## HfFeRhIn [F-43m]
DFT (PBEsol) results
remark: without LO-TO splitting
highest phonon wavenumber at q = 0 (without LO–TO splitting): 215 cm^-1

## CoTaNbSb3 [I212121]
PET-OMat-S (machine-learned potential) results
remark: without LO-TO splitting
highest phonon wavenumber at q = 0 (without LO–TO splitting): 227 cm^-1